Computed values

[HISS] an O vacancy near the interface of amorphous La2O3 on amorphous SiO2, 6.0 Å into the amorphous SiO2 from interface 1, at a site bonded to 2 Si (remark: one site in one model; one charge is only metastable; the same calculation in HSE06 missed its lab check): transition level above valence band of amorphous La2O3 (0/-1) = 6.92 eV, transition level above valence band of amorphous La2O3 (0/-2) = 5.95 eV
[TASK] an O vacancy near the interface of amorphous La2O3 on amorphous HfO2, 0.5 Å into the amorphous HfO2 from interface 1 (remark: one site in one model; the glass itself may hold the carrier; the same calculation in HSE06 missed its lab check): transition level above valence band of amorphous La2O3 (-1/-2) = 3.96 eV